First-principles data

4H-SiC (space group P63mc), Ba on Si's site, on the 2a site with 4 C neighbours at a mean 1.88 Å
functional: DFT-r2SCAN
Ba–C nearest-neighbour bond length for charge -2: 2.41 Å
magnitude of the Ba displacement from its lattice site for defect charge -2: 0.09 Å